We ran N12 on Sn substituting for Bi (site 2 of 2) in GeBi₄Se₇ (P3̄m1, trigonal) (1/12 substitution) and found that its net magnetic moment of the simulation cell (spin only) is 0.955 Bohr magnetons and its largest local spin magnetic moment μ_spin is 0.149 Bohr magnetons. When Co substituting for Ti in VTiO₃ (R3̄, rhombohedral) (1/8 substitution) is calculated with r2SCAN+rVV10, the net magnetic moment of the simulation cell (spin only) is 3 Bohr magnetons and the largest local spin magnetic moment μ_spin is 2.216 Bohr magnetons. We ran r2SCAN+rVV10 on the neutral Ga vacancy (site 3 of 3) in AlGa₅N₅As (P3, trigonal) (cell size N_atoms = 36) and found that its net magnetic moment of the simulation cell (spin only) is 3 Bohr magnetons and its largest local spin magnetic moment μ_spin is 0.478 Bohr magnetons. We ran r2SCAN+D3(BJ)-ATM on the neutral Bi vacancy (site 1 of 2) in Bi₂Mg₂RbCs (P4mm, tetragonal) (cell size N_atoms = 24) (remark: doubtful) and found that its net magnetic moment of the simulation cell (spin only) is 1 Bohr magnetons. When the neutral Sb vacancy in AlGa₃P₃Sb (R3m, rhombohedral) (cell size N_atoms = 32) is calculated with vdW-DF2 (remark: doubtful: the moment doesn't fit the electron count, so bands are partly filled on this k-mesh), the net magnetic moment of the simulation cell (spin only) is 0.788 Bohr magnetons and the largest local spin magnetic moment μ_spin is 0.086 Bohr magnetons. When Mo substituting for Mg in VMgO₃ (Cmcm, orthorhombic) (x_Mo = 25%) is calculated with vdW-DF, the net magnetic moment of the simulation cell (spin only) is 6 Bohr magnetons and the largest local spin magnetic moment μ_spin is 2.004 Bohr magnetons. We ran DFT-PBEsol on Se substituting for I in Ba₄N₂HI (R3̄m, rhombohedral) (1/4 substitution) (remark: doubtful: the moment doesn't fit the electron count, so bands are partly filled on this k-mesh) and found that its net magnetic moment of the simulation cell (spin only) is 0.716 Bohr magnetons and its largest local spin magnetic moment μ_spin is 0.147 Bohr magnetons. When U₂SiGeO₇N (P1, triclinic) (well-separated dopants) is calculated with DFT-PBEsol, the net magnetic moment of the simulation cell (spin only) is 6 Bohr magnetons, the largest local spin magnetic moment μ_spin is 1.286 Bohr magnetons and the energy change ΔE on forming the pair from isolated defects is 0.343 eV. We ran DFT-PBEsol on Mo substituting for Cu in spinel GeCu2O4 (I41/amd) (1 in 8) (remark: doubtful: it relaxed to a cell whose proportions differ from the given one's by over 8%) and found that its net magnetic moment of the simulation cell (spin only) is 1.091 Bohr magnetons and its largest local spin magnetic moment μ_spin is 0.571 Bohr magnetons. We ran BEEF-vdW on P substituting for S in LuSBr (Pmmn, orthorhombic) (1/8 substitution) and found that its net magnetic moment of the simulation cell (spin only) is 0.999 Bohr magnetons and its largest local spin magnetic moment μ_spin is 0.313 Bohr magnetons. When a neutral Co vacancy in Zr2Ir2CoNiAl2 (P-4m2) (32-atom cell) is calculated with DFT-r2SCAN (remark: doubtful), the net magnetic moment of the simulation cell (spin only) is 2.209 Bohr magnetons. We ran DFT (LDA) on Pb substituting for Bi in rhombohedral TaBiBa₂O₆ (1/4 substitution) (remark: doubtful) and found that its net magnetic moment of the simulation cell (spin only) is 0.406 Bohr magnetons and its largest local spin magnetic moment μ_spin is 0.100 Bohr magnetons. We ran rVV10 on Ru substituting for Ga in GaS (R3̄m, rhombohedral) (1/14 substitution) and found that its net magnetic moment of the simulation cell (spin only) is 1 Bohr magnetons and its largest local spin magnetic moment μ_spin is 0.532 Bohr magnetons. We ran DFT-PBEsol on Er substituting for Al in AlGa₂In₃As₆ (Pm, monoclinic) (1/4 substitution) (remark: doubtful) and found that its net magnetic moment of the simulation cell (spin only) is 2.761 Bohr magnetons and its largest local spin magnetic moment μ_spin is 2.637 Bohr magnetons. We ran r2SCAN+D3(BJ)-ATM on Ag substituting for Lu in zircon-type VLuO₄ (I4₁/amd, tetragonal) (1/6 substitution) and found that its net magnetic moment of the simulation cell (spin only) is 0.000 Bohr magnetons and its largest local spin magnetic moment μ_spin is 0.373 Bohr magnetons. We ran OFR2 on Cr substituting for Sc in InScMgS₄ (Imma, orthorhombic) (1/4 substitution) and found that its net magnetic moment of the simulation cell (spin only) is 2.999 Bohr magnetons and its largest local spin magnetic moment μ_spin is 2.907 Bohr magnetons.